Calculated properties

At the r2SCAN+rVV10 level, the (130) surface of orthorhombic AgLaBaTe₃ (Cmcm) (Ag-terminated, with BaTe beneath) shows an outward relaxation of surface Ag atoms relative to the slab center of -0.53 angstrom.
According to DFT-r2SCAN, the (110) surface of tetragonal SnMoTi₂ (P4/mmm) (SnMoTi2-terminated, with SnMoTi2 beneath) has an outward relaxation of surface Ti atoms relative to the slab center of -0.14 angstrom, an outward relaxation of surface Mo atoms relative to the slab center of -0.11 angstrom and an outward relaxation of surface Sn atoms relative to the slab center of 0.42 angstrom.